Simulation summary

We ran HSE06 + SOC on holes in SrAg2SnSe2S2 (space group C2) and found that its highest power factor over relaxation time (300 K) is 3.0 ×10¹⁰ W/(m K² s), its highest power factor over relaxation time (600 K) is 8.1 ×10¹⁰ W/(m K² s) and its highest power factor over relaxation time (900 K) is 15 ×10¹⁰ W/(m K² s).
When electrons in NbTe4 (space group P4/mcc) is calculated with HSE06 + SOC, the highest power factor over relaxation time (300 K) is 0.55 ×10¹⁰ W/(m K² s), the highest power factor over relaxation time (600 K) is 1.6 ×10¹⁰ W/(m K² s) and the highest power factor over relaxation time (900 K) is 2.7 ×10¹⁰ W/(m K² s).
We ran r2SCAN + SOC on n-type conduction in ordered BaSe1.5S0.5 (space group P1, #1) (remark: The undoped crystal's own electrons and holes change the coefficient by 10 μV/K or more up to 10¹⁸ per cm³ at 900 K, and the second set's often at heavier doping and lower temperature too. Those values hang on the gap, and on giving electrons and holes the same relaxation time. r2SCAN usually makes a gap too narrow. HSE06 gives these bands a gap of 1.67 eV) and found that its highest power factor over relaxation time (300 K) is 52 ×10¹⁰ W/(m K² s), its highest power factor over relaxation time (600 K) is 87 ×10¹⁰ W/(m K² s) and its highest power factor over relaxation time (900 K) is 120 ×10¹⁰ W/(m K² s).
When holes in Na3AlF6 (space group Immm) is calculated with HSE06 + SOC, the highest power factor over relaxation time (300 K) is 30 ×10¹⁰ W/(m K² s), the highest power factor over relaxation time (600 K) is 37 ×10¹⁰ W/(m K² s) and the highest power factor over relaxation time (900 K) is 37 ×10¹⁰ W/(m K² s).
We ran HSE06 + SOC on hole transport in indium(II) selenide (space group I4/mmm, #139) and found that its highest power factor over relaxation time (300 K) is 9.1 ×10¹⁰ W/(m K² s), its highest power factor over relaxation time (600 K) is 31 ×10¹⁰ W/(m K² s) and its highest power factor over relaxation time (900 K) is 61 ×10¹⁰ W/(m K² s).
We ran HSE06 + SOC on holes in ZnTe (space group F-43m) and found that its highest power factor over relaxation time (300 K) is 5.6 ×10¹⁰ W/(m K² s), its highest power factor over relaxation time (600 K) is 16 ×10¹⁰ W/(m K² s) and its highest power factor over relaxation time (900 K) is 31 ×10¹⁰ W/(m K² s).
We ran HSE06 + SOC on hole transport in Li4N6Si2Sr3 (space group C2/m, #12) and found that its highest power factor over relaxation time (300 K) is 12 ×10¹⁰ W/(m K² s), its highest power factor over relaxation time (600 K) is 25 ×10¹⁰ W/(m K² s) and its highest power factor over relaxation time (900 K) is 36 ×10¹⁰ W/(m K² s).
We ran r2SCAN + SOC on holes in chalcopyrite AgInSe2 (space group I-42d) (remark: The undoped crystal's own electrons and holes change the coefficient by 10 μV/K or more up to 10¹⁸ per cm³ at 600 K and up to 10¹⁹ at 900 K, and the second set's often at heavier doping and lower temperature too. Those values, of which some even have their sign reversed, hang on the gap, and on giving electrons and holes the same relaxation time. r2SCAN usually makes a gap too narrow. HSE06 gives these bands a gap of 0.90 eV) and found that its highest power factor over relaxation time (300 K) is 8.0 ×10¹⁰ W/(m K² s), its highest power factor over relaxation time (600 K) is 27 ×10¹⁰ W/(m K² s) and its highest power factor over relaxation time (900 K) is 46 ×10¹⁰ W/(m K² s).
We ran HSE06 + SOC on holes in BiGeF7 (space group P21) and found that its highest power factor over relaxation time (300 K) is 5.7 ×10¹⁰ W/(m K² s), its highest power factor over relaxation time (600 K) is 16 ×10¹⁰ W/(m K² s) and its highest power factor over relaxation time (900 K) is 24 ×10¹⁰ W/(m K² s).
When holes in Ti3Ni4Bi2Sb2 (space group I-42m) is calculated with HSE06 + SOC, the highest power factor over relaxation time (300 K) is 8.9 ×10¹⁰ W/(m K² s), the highest power factor over relaxation time (600 K) is 20 ×10¹⁰ W/(m K² s) and the highest power factor over relaxation time (900 K) is 34 ×10¹⁰ W/(m K² s).
We ran r2SCAN + SOC on hole transport in C3Ca3IrN3 (space group P6_3/m, #176) (remark: The undoped crystal's own electrons and holes change the coefficient by 10 μV/K or more up to 10¹⁸ per cm³ at 600 K and up to 10¹⁹ at 900 K, and the second set's often at heavier doping and lower temperature too. Those values, of which some even have their sign reversed, hang on the gap, and on giving electrons and holes the same relaxation time. r2SCAN usually makes a gap too narrow. HSE06 gives these bands a gap of 1.43 eV) and found that its highest power factor over relaxation time (300 K) is 26 ×10¹⁰ W/(m K² s), its highest power factor over relaxation time (600 K) is 26 ×10¹⁰ W/(m K² s) and its highest power factor over relaxation time (900 K) is 22 ×10¹⁰ W/(m K² s).
When n-type conduction in monoclinic rubidium dihydrogen orthophosphate (space group P2_1/m, #11) is calculated with r2SCAN + SOC, the highest power factor over relaxation time (300 K) is 2.9 ×10¹⁰ W/(m K² s), the highest power factor over relaxation time (600 K) is 8.2 ×10¹⁰ W/(m K² s) and the highest power factor over relaxation time (900 K) is 15 ×10¹⁰ W/(m K² s).
We ran r2SCAN + SOC on hole transport in Ba7Cl2F12 (space group P-6, #174) (remark: The holes are so heavy that they may hop rather than move in bands, which the calculation assumes) and found that its highest power factor over relaxation time (300 K) is 3.1 ×10¹⁰ W/(m K² s), its highest power factor over relaxation time (600 K) is 3.3 ×10¹⁰ W/(m K² s) and its highest power factor over relaxation time (900 K) is 3.6 ×10¹⁰ W/(m K² s).
We ran HSE06 + SOC on hole transport in dirubidium trisulfide (space group Cmc2_1, #36) and found that its highest power factor over relaxation time (300 K) is 7.4 ×10¹⁰ W/(m K² s), its highest power factor over relaxation time (600 K) is 7.8 ×10¹⁰ W/(m K² s) and its highest power factor over relaxation time (900 K) is 6.9 ×10¹⁰ W/(m K² s).
When hole transport in ordered ZnSe0.25S0.75 (space group R3m, #160) is calculated with HSE06 + SOC, the highest power factor over relaxation time (300 K) is 3.6 ×10¹⁰ W/(m K² s), the highest power factor over relaxation time (600 K) is 9.6 ×10¹⁰ W/(m K² s) and the highest power factor over relaxation time (900 K) is 17 ×10¹⁰ W/(m K² s).
When holes in CaSn2S3 (space group I4/mmm) is calculated with HSE06 + SOC, the highest power factor over relaxation time (with a coefficient of at least 100 microvolt per K, 900 K) is 40 ×10¹⁰ W/(m K² s).
When holes in YAgTe2 (space group P-421m) is calculated with r2SCAN + SOC (remark: The undoped crystal's own electrons and holes change the coefficient by 10 μV/K or more up to 10¹⁸ per cm³ at 900 K, and the second set's often at heavier doping and lower temperature too. Those values hang on the gap, and on giving electrons and holes the same relaxation time. r2SCAN usually makes a gap too narrow. HSE06 gives these bands a gap of 1.38 eV), the highest power factor over relaxation time (300 K) is 6.1 ×10¹⁰ W/(m K² s), the highest power factor over relaxation time (600 K) is 23 ×10¹⁰ W/(m K² s) and the highest power factor over relaxation time (900 K) is 47 ×10¹⁰ W/(m K² s).
When holes in TlPO3 (space group P21/c) is calculated with HSE06 + SOC, the highest power factor over relaxation time (300 K) is 17 ×10¹⁰ W/(m K² s), the highest power factor over relaxation time (600 K) is 27 ×10¹⁰ W/(m K² s) and the highest power factor over relaxation time (900 K) is 30 ×10¹⁰ W/(m K² s).
We ran r2SCAN + SOC on electrons in CaSeF6 (space group R-3) and found that its highest power factor over relaxation time (300 K) is 16 ×10¹⁰ W/(m K² s), its highest power factor over relaxation time (600 K) is 20 ×10¹⁰ W/(m K² s) and its highest power factor over relaxation time (900 K) is 18 ×10¹⁰ W/(m K² s).
We ran r2SCAN + SOC on n-type conduction in O5SSn (space group C2/c, #15) and found that its highest power factor over relaxation time (300 K) is 3.3 ×10¹⁰ W/(m K² s), its highest power factor over relaxation time (600 K) is 9.0 ×10¹⁰ W/(m K² s) and its highest power factor over relaxation time (900 K) is 16 ×10¹⁰ W/(m K² s).
We ran r2SCAN + SOC on n-type conduction in pyrargyrite silver orthothioantimonite (remark: The undoped crystal's own electrons and holes change the coefficient by 10 μV/K or more up to 10¹⁸ per cm³ at 900 K, and the second set's often at heavier doping and lower temperature too. Those values hang on the gap, and on giving electrons and holes the same relaxation time. r2SCAN usually makes a gap too narrow. HSE06 gives these bands a gap of 1.64 eV) and found that its highest power factor over relaxation time (with a coefficient of at least 100 microvolt per K, 300 K) is 11 ×10¹⁰ W/(m K² s).
When n-type conduction in cadmium diphosphide (space group I4_122, #98) is calculated with r2SCAN + SOC (remark: The undoped crystal's own electrons and holes change the coefficient by 10 μV/K or more up to 10¹⁸ per cm³ at 900 K, and the second set's often at heavier doping and lower temperature too. Those values hang on the gap, and on giving electrons and holes the same relaxation time. r2SCAN usually makes a gap too narrow. HSE06 gives these bands a gap of 1.36 eV), the highest power factor over relaxation time (with a coefficient of at least 100 microvolt per K, 600 K) is 14 ×10¹⁰ W/(m K² s) and the highest power factor over relaxation time (with a coefficient of at least 100 microvolt per K, 900 K) is 31 ×10¹⁰ W/(m K² s).
When hole transport in AsCdGePSn (space group P1, #1) is calculated with r2SCAN + SOC (remark: The undoped crystal's own electrons and holes change the coefficient by 10 μV/K or more up to 10²⁰ per cm³ at 300 K, up to 10²⁰ at 600 K and up to 10²⁰ at 900 K, and the second set's often at heavier doping and lower temperature too. Those values, of which some even have their sign reversed, hang on the overlap, and on giving electrons and holes the same relaxation time. r2SCAN can close a real gap. HSE06 gives these bands a gap of 0.04 eV), the highest power factor over relaxation time (with a coefficient of at least 100 microvolt per K, 900 K) is 39 ×10¹⁰ W/(m K² s).
We ran HSE06 + SOC on hole transport in As5Cs3O9 (space group P31m, #157) and found that its highest power factor over relaxation time (300 K) is 11 ×10¹⁰ W/(m K² s), its highest power factor over relaxation time (600 K) is 12 ×10¹⁰ W/(m K² s) and its highest power factor over relaxation time (900 K) is 9.6 ×10¹⁰ W/(m K² s).
When hole transport in CLuRh3 (space group Pm-3m, #221) is calculated with HSE06 + SOC, the highest power factor over relaxation time (300 K) is 14 ×10¹⁰ W/(m K² s), the highest power factor over relaxation time (600 K) is 36 ×10¹⁰ W/(m K² s) and the highest power factor over relaxation time (900 K) is 49 ×10¹⁰ W/(m K² s).
When n-type conduction in antifluorite dipotassium monosulfide is calculated with HSE06 + SOC, the highest power factor over relaxation time (300 K) is 2.5 ×10¹⁰ W/(m K² s), the highest power factor over relaxation time (600 K) is 7.0 ×10¹⁰ W/(m K² s) and the highest power factor over relaxation time (900 K) is 13 ×10¹⁰ W/(m K² s).
When holes in CuAlSnSe4 (space group I-4) is calculated with HSE06 + SOC, the highest power factor over relaxation time (with a coefficient of at least 100 microvolt per K, 300 K) is 9.5 ×10¹⁰ W/(m K² s).
When electrons in Ca2YBiO6 (space group R3) is calculated with HSE06 + SOC, the highest power factor over relaxation time (with a coefficient of at least 100 microvolt per K, 300 K) is 4.1 ×10¹⁰ W/(m K² s).
When hole transport in AgBaFS (space group P4/nmm, #129) is calculated with HSE06 + SOC, the highest power factor over relaxation time (300 K) is 15 ×10¹⁰ W/(m K² s), the highest power factor over relaxation time (600 K) is 27 ×10¹⁰ W/(m K² s) and the highest power factor over relaxation time (900 K) is 35 ×10¹⁰ W/(m K² s).
We ran HSE06 + SOC on n-type conduction in CaSe6Sn5 (space group C2/m, #12) and found that its highest power factor over relaxation time (300 K) is 7.6 ×10¹⁰ W/(m K² s), its highest power factor over relaxation time (600 K) is 24 ×10¹⁰ W/(m K² s) and its highest power factor over relaxation time (900 K) is 43 ×10¹⁰ W/(m K² s).
We ran r2SCAN + SOC on n-type conduction in BaLa2O10Ti3 (space group Cmcm, #63) and found that its highest power factor over relaxation time (with a coefficient of at least 100 microvolt per K, 600 K) is 7.9 ×10¹⁰ W/(m K² s) and its highest power factor over relaxation time (with a coefficient of at least 100 microvolt per K, 900 K) is 12 ×10¹⁰ W/(m K² s).
We ran r2SCAN + SOC on n-type conduction in Ba2InO5Y (space group Cmc2_1, #36) and found that its highest power factor over relaxation time (300 K) is 2.6 ×10¹⁰ W/(m K² s), its highest power factor over relaxation time (600 K) is 7.3 ×10¹⁰ W/(m K² s) and its highest power factor over relaxation time (900 K) is 13 ×10¹⁰ W/(m K² s).